DFT results

LDA run on Ta2NbN3(010) surface in Ima2, No. 46, 13.4 Å film finished: work function = 4.77 eV
PBE run on Nb2Cr2CN(110) surface in P4mm, No. 99, 4.3 Å film (remark: doubtful) finished: work function = 3.94 eV